Simulation summary

compound & case & method & remark & initial-state chemical shift of the O 1s binding energy from its mean in the defect-free film [eV] & initial-state contribution to the O 1s binding energy shift, referenced to the same atom with no defect present [eV] \\
\hline
a-InGaZnO4 model prepared by cooling at 270 K/ps & O atom (of a hydroxyl; neighbours Zn at 2.08 Å (which has 5 O), Zn at 2.11 Å (4 O), In at 2.19 Å (5 O); H at 0.975 Å; 0.98 Å from the defect) at interstitial H (charge +1; as a hydroxyl; nearest metals Zn at 2.5 Å, Zn at 2.5 Å, In at 2.7 Å, Ga at 3.0 Å and Ga at 3.0 Å) & r2SCAN meta-GGA & not checked against measurements; a learned potential made the glass; without the cell's charged background, about 0.2 eV higher per unit of positive charge; with the core hole its sign may differ & 1.20 & 1.99 \\